scalar-relativistic ωB97M-V predicts that an isolated system of one neutral copper atom and one neutral lanthanum atom (lowest electronic state found, unrestricted calculation) (remark: unlike r2SCAN's) has a N↑ − N↓ at 0.3 Å separation of 2, a N↑ − N↓ at 0.35 Å separation of 2 and a N↑ − N↓ at 0.4 Å separation of 2. r²SCAN ΔSCF on r²SCAN+rVV10 geometries gives an O atom (in ClMoO2; bonded to Mo) of the adsorbed product of the step N-H* + MoO2Cl2 → N-MoO2Cl* + HCl on aminated monoclinic HfO2(001), with 3.8 bridging NH2 and 3.8 bridging OH per nm² (coverage 0.95 per nm²) (remark: its lab check passed, but had no case like this; the surface is metastable, as it has a lower form; the product may have lower forms) an EB(O 1s) (adsorbate-free surface E_vac = 0, calibrated to one experimental line) of 535.17 eV, an O 1s CLS relative to the substrate component of 0.46 eV, an initial-state term of ΔEB(O 1s) relative to the substrate line of 0.88 eV and a final-state (screening) contribution to the O 1s binding energy shift from the substrate line of -0.42 eV. r2SCAN predicts that the S_O–F_O pair in wurtzite zinc oxide (in the q = +1 charge state) (remark: such values missed their lab check) has an initial-state contribution to the O 1s XPS binding-energy shift from the pristine crystal, averaged over 2 atoms 3.6 Å from the defect centre of 0.52 eV, an initial-state shift in O 1s core-electron binding energy (ΔCEBE) from its perfect-crystal value, for a single atom 3.9 Å from the defect center of 0.57 eV, an initial-state contribution to the O 1s XPS binding-energy shift from the pristine crystal, averaged over 2 atoms 4.2 Å from the defect centre of 0.48 eV, an initial-state shift in O 1s core-electron binding energy (ΔCEBE) from its perfect-crystal value, for a single atom 4.5 Å from the defect center of 0.48 eV and an initial-state shift in O 1s core-electron binding energy (ΔCEBE) from its perfect-crystal value, for a single atom 4.6 Å from the defect center of 0.48 eV. rev-vdW-DF2//r²SCAN+rVV10 gives the removal of one surface atom as Pt(g) on O-adsorbed Pt(111) (θ = 30.0 O/nm², initially adsorbate-free surface) (0.80 nm² supercell) (remark: not checked against measurements; a rebuilt layer, which a real surface needn't reach; an upper bound; its electronic state is in doubt; r2SCAN+rVV10's magnetism here may be an artefact) an energy required for removal at the least strongly held site found, any ligands being taken from the surface of 8.25 eV. HSE06 on r²SCAN geometries predicts that an O atom (bonded to 1 In, 1 Ga and 2 Zn; 3.09 Å from the defect) at interstitial H (charge +1; as a hydroxyl; nearest metals Zn at 2.3 Å, In at 2.6 Å, Ga at 2.7 Å, In at 2.7 Å and In at 2.9 Å) in amorphous In-Ga-Zn-O (In:Ga:Zn = 4:1:1) (remark: such values missed their lab check; a learned potential made the glass; includes a lasting rearrangement of the glass) has a ¹⁷O C_Q of -2.58 MHz. r²SCAN+rVV10 gives tetragonal P42/nmc HfO2 with Gd substituting 6.25% of the cation sites and charge-compensating vacancies on 1.56% of the O sites (in-plane lattice fixed to the polar phase's (001) plane at -2% biaxial strain, most stable orientation of this phase, one Hf30Gd2O63 special quasirandom structure) a crystal volume per cation-sublattice site of 32.54 Å³ and a mean biaxial stress (tension positive) of -7.5 GPa. RPBE predicts that a 3-atom Sb cluster on bare cubic TaN(100), distorted (unreacted with the surface) (remark: the same calculation in r2SCAN+rVV10 missed its lab check; a soft, vacancy-free slab, unlike the real crystal) has an energy of the heaped or upright form less the flat-lying form of 1.31 eV. r2SCAN gives an O atom (bonded to 4 In; 3.58 Å from the defect) at interstitial H (charge +1; as a hydroxyl; nearest metals In at 2.6 Å, In at 2.7 Å, In at 2.7 Å, Ga at 2.9 Å and In at 3.0 Å) in amorphous In-Ga-Zn oxide (In:Ga:Zn = 10:1:1) (remark: not checked against measurements; a learned potential made the glass; without the cell's charged background, about 0.2 eV higher per unit of positive charge; with the core hole its sign may differ) an initial-state O 1s core-level binding energy shift relative to the O average in the defect-free film of -0.12 eV and an initial-state O 1s core-level binding energy shift relative to the same atom in the defect-free structure of 0.21 eV. ωB97M-V/C-PCM//B3LYP-D4 with no outer waters and a literature proton hydration energy predicts that the solution-phase equilibrium [Sb(OH)2(H2O)2]⁺ ⇄ [Sb(OH)3] + H⁺ + H2O (solvent: water) (remark: the same calculation in ωB97M-V/SMD missed its lab check) has a pK_a at 25 °C of -7.2. r2SCAN predicts that Al_Si in alpha-quartz silica (No. 154) (total spin moment of 1 μB in the 0 charge state and 0 μB in the -1 charge state) (remark: from an extrapolated curve; such values missed their lab check) has a Franck–Condon energy EFC in final charge state 0, from the ground-state geometry of initial charge state -1 of 0.55 eV and a Huang-Rhys parameter for charge state 0, from the relaxed geometry of charge state -1 of 8.1. HSE06 on r²SCAN geometries gives In2O3 (Ia-3) with Sn on 6.25% of the In sites (1.9×10²¹ cm⁻³) (periodic array of neutral dopants, site beside 6 O, at the undoped r2SCAN lattice, site symmetry -3, no spin-orbit coupling) (remark: not checked against measurements; another form is close in energy, and other methods may prefer it) a number of delocalised electrons contributed per dopant of 1. optB88-vdW//rev-vdW-DF2 gives the surface reaction CH2CHCHCH2(ads) + O(ads) → CH2CHCHCH(ads) + OH(ads) on Ru(0001) (remark: not checked against measurements) a ΔE_rxn (species adsorbed separately) of 0.43 eV. RPBE on rescaled r²SCAN geometries predicts that a freestanding 1.17 nm thick membrane with (010) surface orientation, made of nickel monosilicide (No. 62) (slab of 7 atomic layers, ordered O adlayer (3.5 atoms/nm²) on the top surface, 300 K, transport along [001]) (remark: not checked against measurements) has a ballistic conductance per unit width at E − EF = -0.2 eV of 4.50 G₀/nm, a ballistic conductance per unit width at E − EF = -0.1 eV of 5.06 G₀/nm, a ballistic conductance per unit width at E − EF = +0.1 eV of 5.64 G₀/nm and a ballistic conductance per unit width at E − EF = +0.2 eV of 5.22 G₀/nm. rev-vdW-DF2 predicts that the splitting of the cyclic adsorbate CH2CHCHCHCHCH into adsorbed C6H6 and one hydrogen adatom on the (211) face of iridium (remark: not checked against measurements) has a ΔE_rxn (species adsorbed separately) of -0.47 eV. PBEsol gives Sn-doped rutile TiO2 (1 Sn replacing Ti in 16 formula units) (stress-free, space group Cm, the ideal rutile cell's axes a ≤ b, single domain at 0 K and fixed strain) (remark: the same calculation in r2SCAN+rVV10 missed its lab check; functionals disagree on whether it's polar; the cell is polar, so this may be a frozen ferroelectric's response; undoped rutile TiO2 comes out much too soft) an effective dielectric constant along the c axis over a ±1 MV/cm field range of 358, an induced polarisation along the c axis at 1 MV/cm of 31.65 μC/cm2 and a Wst (1 MV/cm, E ∥ c) of 8.76 J/cm³. rev-vdW-DF2 predicts that the band of the Ge-H stretch of GeH bonded to three Ge (2 modes per cell) at the reacting site before the step Si2H6(g) → Si2H5* + H* (at two bonded surface atoms (bare Ge and bare Ge)) on otherwise H-passivated (110) surface of Ge (1.4 nm² surface cell) (remark: not checked against measurements) has an out-of-plane IR intensity per cell of 31 km/mol. HSE06 on r²SCAN+rVV10 geometries gives ferroelectric Pca21-phase Hf0.25Zr0.75O2 with uncompensated V_O (1.56% of O sites) (unstressed, one Zr24Hf8O63 SQS, uniform polarization inversion, polar → tetragonal → reversed polar) a theoretical electronic band gap (at the transition state) of 2.3 eV. ωB97M-V without VV10//ωB97X-D3(BJ) predicts that gaseous Ru(allyl)2(CO) (name: bis(allyl)(carbonyl)ruthenium) (remark: not checked against measurements) has an average static electronic dipole polarizability of 18.1 Å³. binary-encounter-Bethe (BEB) theory on Hartree-Fock orbitals with an ωB97M-V threshold predicts that gaseous SiCl2(PH3) (name: dichloro(phosphine)silicon) (remark: not checked against measurements) has a maximum total EI cross section of 14.4 Å² and an electron kinetic energy at the ionisation cross-section peak (E_peak) of 64 eV. r²SCAN+rVV10 gives Ca/Ta co-doped rocksalt GaN with 16.7% Ca and 8.33% Ta on the cation sites (stress-free, Ga36Ca8Ta4N48 SQS supercell, one configuration) an ECN of N of 4.2 and a mean bond length of nitrogen atoms of 2.063 Å. HSE06 on r²SCAN+rVV10 geometries predicts that polar orthorhombic (Pca21) Hf0.5Zr0.5O2 with Ca on 3.12% of the cation sites and compensating vacancies on 1.56% of the O sites (stress-free, Zr16Hf15CaO63 SQS supercell, one configuration) (remark: not checked against measurements) has a theoretical electronic band gap (counting any defect levels) of 5.1 eV. HSE06 ΔSCF on r²SCAN geometries predicts that an O atom (neighbours Ga at 1.86 Å (which has 4 O), Zn at 1.91 Å (4 O), Zn at 2.10 Å (5 O), Ga at 2.29 Å (5 O); 2.37 Å from the defect) at an O vacancy (charge +2; the missing O was bonded to 2 In, 1 Ga and 1 Zn; nearest metals Ga at 2.2 Å, Zn at 2.4 Å, In at 2.4 Å, In at 3.0 Å and Zn at 3.4 Å) in a-InGaZnO4 (remark: not checked against measurements; a learned potential made the glass; without the cell's charged background, about 0.2 eV higher per unit of positive charge) has a core-electron binding energy shift ΔCEBE of O 1s from the O mean in the defect-free film of 0.26 eV. HSE06 ΔSCF gives a Si atom (bonded to 2 O at 1.60 to 1.61 Å and 2 N at 1.69 to 1.73 Å; 0.8 Å into the amorphous SiO2 from the interface) in a stack of nitrided SiO2 on Si0.75Ge0.25(110) strained to Si (remark: atoms' shifts narrowly missed their lab check; one small model of the interface; the frozen core made Si's shifts 12% too large in test molecules; includes this model's interface dipole) a ΔEB(Si 2p) referenced to the average line position inside the Si0.75Ge0.25 of 2.44 eV. r²SCAN+rVV10 predicts that Au5 cluster on freestanding monolayer MoS2 with one in 16 top S atoms missing (most stable configuration found, no reaction with the surface) (remark: this method missed its lab check; each separated part has a vacancy of its own) has an Eb/n relative to isolated adatoms (positive = attractive) of -0.45 eV, an adatom detachment energy (one atom, final state an isolated adatom) of -0.07 eV and an energy required to break up into separate 3- and 2-atom clusters on the surface of -0.04 eV.